α-aluminium oxide (space group R3̄c), complex of a C dopant on an Al site and a Zn dopant on an Al site, charge +3, spin 3/2, about C3 symmetry, nucleus: Zn with 3 O at 1.88 Å, part of the defect, 5.19 Å from the atom with the most spin
functional: HSE06
remark: a state with opposed spins is lower; the ground state is unsure; the isotropic part lacks core polarization
smallest-magnitude principal value of the ⁶⁷Zn hyperfine tensor: 0.01 MHz
⁶⁷Zn HFC tensor eigenvalue of intermediate magnitude: 0.01 MHz
largest-magnitude principal value of the ⁶⁷Zn hyperfine tensor: 0.10 MHz

GaAs (gallium(III) arsenide), complex of a Be dopant on a Ga site and Ga on the As site, charge -1, atom: Be with 3 As at 2.21 Å, part of the defect
functional: HSE06 ΔSCF on r²SCAN geometries
remark: such values missed their lab check, which had only other elements; one k-point can split like atoms by about 0.3 eV
Be 1s core-level shift with respect to Be_Ga in the -1 charge state: 0.57 eV